DFT results

low quartz (SiO<sub>2</sub>), defect pair of a C-for-Si substitution and a C-for-O substitution, charge -1, spin 1/2, about C1 symmetry, nucleus: Si with 4 O at 1.65 to 1.75 Å and 1 C at 2.08 Å, 2.08 Å from the atom with the most spin | PBEsol on HSE06 geometries (remark: this charge is never the stable one; the isotropic part lacks core polarization) | A<sub>iso</sub>(²⁹Si): 27.4 MHz | silicon-29 dipolar hyperfine coupling constant (A∥ − A<sub>iso</sub>)/2: 0.77 MHz